First-principles data

Crystal & Symmetry & System & Functional & Remark & Maximum zone-center phonon frequency (no LO-TO splitting) [cm⁻¹] \\
\hline
Ga3VO7 & R3m & +1% biaxial strain in the (11-20) plane & r2SCAN & without LO-TO splitting & 1008 \\
ordered Sr₀.₅Ca₁.₅Cu & P4mm, #99 & - & PBEsol & without LO-TO splitting & 184 \\